## pristine W(110), WF6 adsorbed on a full inhibitor layer of (dimethylamino)trimethylsilane (bound by SiMe3(NMe2) → SiC5H14N* + ½ H2; 2.0 per nm²), less one molecule per cell,, A = 1.48 nm² per cell
r2SCAN+rVV10 results
nearest-neighbor distance from the molecule's F to surface W: 2.05 Å
Δz of the precursor's W from the undisturbed layer's top heavy atom, positive above it: -2.3 Å
total Bader charge of the adsorbed molecule: -1.75 e